First-principles data

gaseous RhCl2(NH2)⁺, doublet, cation of: amidodichlororhodium; ωB97X-D3(BJ); ZPVE: 0.789 eV; lowest harmonic vibrational frequency: 75 cm⁻¹; largest harmonic wavenumber: 3585 cm⁻¹
gaseous CuBr2⁻, singlet, anion of: copper dibromide; ωB97X-D3(BJ); ZPVE: 0.041 eV
gaseous SbH2(iPr)⁺, doublet, cation of: dihydrido(isopropyl)antimony; ωB97X-D3(BJ); ZPVE: 2.919 eV
gaseous RuH(CO)⁺, triplet, cation of: carbonylhydridoruthenium; ωB97X-D3(BJ); ZPVE: 0.394 eV
gaseous RhO3⁺, triplet, cation of: rhodium trioxide; ωB97X-D3(BJ) (remark: a ground state's spin is unsure); ZPVE: 0.178 eV
gaseous Al(C5Me5)Me2, name: dimethyl(pentamethylcyclopentadienyl)aluminium; ωB97X-D3(BJ); ZPVE: 8.035 eV
gaseous Nb(OH)3, name: trihydroxoniobium; ωB97X-D3(BJ) (remark: a ground state's spin is unsure); ZPVE: 1.014 eV; lowest harmonic vibrational frequency: 98 cm⁻¹; largest harmonic wavenumber: 4011 cm⁻¹
gaseous Ir(C5Me5)(C2H4)2, name: bis(ethylene)(pentamethylcyclopentadienyl)iridium; ωB97X-D3(BJ); ZPVE: 9.115 eV
gaseous HfCl3Br⁻, doublet, anion of: bromotrichlorohafnium; ωB97X-D3(BJ); ZPVE: 0.099 eV; lowest harmonic vibrational frequency: 54 cm⁻¹; largest harmonic wavenumber: 328 cm⁻¹
gaseous CH2(SiMe3)2, name: bis(trimethylsilyl)methane; ωB97X-D3(BJ); ZPVE: 6.835 eV
gaseous AlEt, name: ethylaluminium; ωB97X-D3(BJ); ZPVE: 1.722 eV; lowest harmonic vibrational frequency: 133 cm⁻¹; largest harmonic wavenumber: 3102 cm⁻¹
gaseous BCl(OiPr)⁻, singlet, in loosely held pieces, anion of: chloro(isopropoxo)boron; ωB97X-D3(BJ); ZPVE: 2.747 eV